First-principles data

## HfSn2O6 (space group Pnnm, #58), gap: HSE06, wavelength: 589, thickness: 500
an independent-particle absorption spectrum with spin-orbit coupling (PBE, with HSE06's shift) results
computed absorption onset relative to the band gap with spin–orbit coupling: 0.68 eV
difference in optical absorption threshold between polarizations including spin-orbit interaction: 0.50 eV
α at 589 nm with spin–orbit interaction: 0.00 per μm
upper limit of solar power conversion efficiency (PCE) for a 500 nm film with SOC included: 0.0 %
real part of the complex refractive index at 589 nm including spin-orbit effects: 2.04
double refraction at a wavelength of 589 nm with spin-orbit effects included: 0.096

## BiTeI (space group P3m1, #156), gap: HSE06, wavelength: 589, thickness: 500
an independent-particle absorption spectrum with spin-orbit coupling (PBE, with HSE06's shift) results
computed absorption onset relative to the band gap with spin–orbit coupling: 0.00 eV
difference in optical absorption threshold between polarizations including spin-orbit interaction: 0.43 eV
α at 589 nm with spin–orbit interaction: 31.06 per μm
upper limit of solar power conversion efficiency (PCE) for a 500 nm film with SOC included: 23.2 %
real part of the complex refractive index at 589 nm including spin-orbit effects: 4.42
double refraction at a wavelength of 589 nm with spin-orbit effects included: 0.021

## Cs3Ag3Bi2 (space group R-3m, #166), gap: HSE06, wavelength: 589, thickness: 500
an independent-particle absorption spectrum with spin-orbit coupling (PBE, with HSE06's shift) results
computed absorption onset relative to the band gap with spin–orbit coupling: 0.36 eV
difference in optical absorption threshold between polarizations including spin-orbit interaction: 0.02 eV
α at 589 nm with spin–orbit interaction: 30.32 per μm
upper limit of solar power conversion efficiency (PCE) for a 500 nm film with SOC included: 20.8 %
real part of the complex refractive index at 589 nm including spin-orbit effects: 4.56
double refraction at a wavelength of 589 nm with spin-orbit effects included: 0.328

## NaSbTeSe (space group P2_12_12_1, #19), gap: HSE06, wavelength: 589, thickness: 500
an independent-particle absorption spectrum with spin-orbit coupling (r²SCAN, with HSE06's shift) results
computed absorption onset relative to the band gap with spin–orbit coupling: 0.01 eV
real part of the complex refractive index at 589 nm including spin-orbit effects: 3.61
double refraction at a wavelength of 589 nm with spin-orbit effects included: 3.677

## Tl2Hg3Se4 (space group C2/c, #15), gap: HSE06, wavelength: 589, thickness: 500
an independent-particle absorption spectrum with spin-orbit coupling (PBE, with HSE06's shift) results
computed absorption onset relative to the band gap with spin–orbit coupling: 0.28 eV
difference in optical absorption threshold between polarizations including spin-orbit interaction: 0.25 eV
α at 589 nm with spin–orbit interaction: 1.29 per μm
upper limit of solar power conversion efficiency (PCE) for a 500 nm film with SOC included: 19.7 %
real part of the complex refractive index at 589 nm including spin-orbit effects: 4.05
double refraction at a wavelength of 589 nm with spin-orbit effects included: 0.118